formula & space group & case & theory & result \\
\hline
FeCo$_{3}$ & Pmm2 & under biaxial strain of +1% in the (001) plane & TPSS & density of states within about 0.2 eV of the Fermi level 1.093 states/eV per atom; mean Fermi velocity 2.309 10⁵ m/s; spin polarisation near the Fermi level -69.39 %; largest spin moment on one atom 2.458 μB \\
antifluorite Li2S & Fm-3m & +2.4% biaxial strain in the (110) plane & PBE & energy relative to the unstrained cell 4.625 meV/atom; mean in-plane stress, positive in tension 2.092 GPa \\